Q: What does PBEsol on r2SCAN+rVV10 geometries give for the 2-cation-layer brookite TiO$_{2}$(100) slab in vacuum (pristine surface, indexed using lattice parameters 9.2, 5.4 and 5.1 Å) (remark: not checked against measurements; these methods wrongly put other TiO2 phases below rutile)?
A: The energy of the parent bulk crystal relative to bulk rutile (P42/mnm) is -41.9 meV per cation.